Simulation summary

With scalar-relativistic Hartree-Fock, we obtain for a single gas-phase pair of neutral Co and As atoms (lowest-energy state found, with respect to the isolated atoms) (remark: not checked against measurements) an E_int at R = 1.2 Å of 42.10 eV, an E_int at R = 1.3 Å of 27.51 eV, an E_int at R = 1.4 Å of 18.42 eV, an E_int at R = 1.5 Å of 12.64 eV, an E_int at R = 1.6 Å of 8.597 eV and an E_int at R = 1.8 Å of 3.887 eV.
Calculations on a single gas-phase pair of neutral Co and Se atoms (lowest-energy state found, with respect to the isolated atoms) with scalar-relativistic MP2 (remark: not checked against measurements) yield an E_int at R = 0.25 Å of 9484.6 eV, an E_int at R = 0.8 Å of 281.1 eV, an E_int at R = 1 Å of 96.54 eV, an E_int at R = 1.1 Å of 58.02 eV, an E_int at R = 1.2 Å of 35.13 eV and an E_int at R = 1.3 Å of 21.17 eV.
Calculations on a single gas-phase pair of neutral Li and Se atoms (lowest-energy state found, with respect to the isolated atoms) with scalar-relativistic CCSD(T) (remark: not checked against measurements) yield an E_int at R = 0.8 Å of 52.66 eV, an E_int at R = 0.9 Å of 34.42 eV, an E_int at R = 1 Å of 23.29 eV, an E_int at R = 1.1 Å of 15.80 eV, an E_int at R = 1.2 Å of 10.40 eV and an E_int at R = 1.3 Å of 6.473 eV.
Calculations on a single gas-phase pair of neutral Sc and Re atoms (lowest-energy state found, with respect to the isolated atoms) with scalar-relativistic PBE0 (remark: not checked against measurements) yield an E_int at R = 0.3 Å of 8889.3 eV, an E_int at R = 0.35 Å of 5938.2 eV, an E_int at R = 0.4 Å of 4067.8 eV, an E_int at R = 0.45 Å of 2845.4 eV, an E_int at R = 0.5 Å of 2040.8 eV and an E_int at R = 0.6 Å of 1120.4 eV.